Formula  Case  Functional  Rise of the AlF (at 12.34 fs) [Å]  Rise of the AlF (at 24.54 fs) [Å]  Rise of the AlF (at 40.47 fs) [Å]  Rise of the AlF (at 69.89 fs) [Å]  Rise of the AlF (at 112.39 fs) [Å]  Rise of the AlF (at 167.96 fs) [Å]
F/Al(111) at a coverage of 3.6 atoms/nm²  recoil ejection of AlF from the surface, outward-normal kick to the whole AlF group, 3 Al-Al and 2 Al-F bonds to the surface, Al 1.57 Å below the highest atom, 0.83 nm² cell, 0 K, one trajectory, 5.645 eV recoil  r2SCAN molecular dynamics  0.58  1.05  1.52  2.03  2.52  3.02